{"formula": "NbSnPt₂S₈", "sg": "C2/m", "case": "V_S⁰ defect (site 3 of 4), relative to the pure elements, supercell of 24 atoms", "xc": "TM", "remark": "doubtful: it includes the strain energy of another functional's geometry", "formation enthalpy [eV]": 2.3}
{"formula": "Mg₅Ni₃O₈", "sg": "R3̄m", "case": "V_O⁰ defect (next to 4 Mg and 2 Ni), relative to the pure elements, supercell of 32 atoms", "xc": "BEEF-vdW", "remark": "doubtful: it includes the strain energy of another functional's geometry", "formation enthalpy [eV]": 4.9}
{"formula": "YbCu₂", "sg": "P6₃/mmc", "case": "V_Yb⁰ defect, Yb-rich limit, 36-atom supercell", "xc": "r2SCAN meta-GGA", "formation enthalpy [eV]": 1.2}
{"formula": "ScAgTe₂", "sg": "P4̄2₁m", "case": "V_Te⁰ defect, relative to the pure elements, supercell of 32 atoms", "xc": "DFT-LDA", "remark": "doubtful: it includes the strain energy of another functional's geometry", "formation enthalpy [eV]": 2.9}